Calculated properties

threefold-coordinated oxygen vacancy adjacent to Sr in 4 nm HfO2 on 2.7 nm SiO2
functional: VASP (HSE06 single points, Freysoldt)
binding energy E_bind: 1.96 eV
memory window (MW): 3.17 V
log₁₀(retention time/s): 3.03
base-10 logarithm of the erase time t_erase in s: -2.81